Sn5Al3Ir8Ta8Li3 [R3m] by r2SCAN meta-GGA => volume 17.4 Å³ per atom
Ru2Ca2BaO7 [Cmc21], (100) facet by r2SCAN+rVV10 => surface energy 1.11 J/m²
ZnMnTe2 [R3m], (0001) surface by r2SCAN+rVV10 (remark: may be polar) => surface energy 0.70 J/m²
Al2CdBr8 [Pc] by r2SCAN+U, scaled to measurement => energy of Mn²⁺'s emission from r2SCAN+U 2.07 eV
NbTa3 [Fm-3m] by r2SCAN+rVV10 => bulk modulus 200 GPa
Ca2Cs3F7 [I4/mmm] by r2SCAN+rVV10 => bulk modulus 31 GPa
GaSr4NaAs2Te3 [P21/c] by r2SCANh => volume 31.9 Å³ per atom
Al2SrC2 [P63/mmc] by r2SCAN meta-GGA => net magnetic moment 0.00 μB per atom
Ga2Mg2Se5 [P-3m1] by r2SCAN meta-GGA => electronic permittivity by r2SCAN 6.26
Nb4Na3O8 [P-6m2] by r2SCAN meta-GGA => shear modulus 54 GPa, Young's modulus 137 GPa
ZrHf2YN4 [P63/mmc], (0001) facet by r2SCAN meta-GGA => work function 3.55 eV
enargite-type Cu3PS4, vacant Cu site by the study of a defect (r2SCAN+rVV10, against HSE06's band edges) => defect's formation energy in mid-gap, under the growth that favours it -0.71 eV